Within HSE06 on r2SCAN+rVV10 geometries, the 180° polarization domain wall on (10-10) in wurtzite-structure Zn$_{0.917}$Be$_{0.083}$O (zigzag inversion domain boundary (IDB*), single random configuration of 216 sites) (remark: not checked against measurements) is found to have a γ$_{DW}$ of 144 mJ/m² and a mean E$_b$ for domain wall motion by one step, wall kept flat of 240 mJ/m².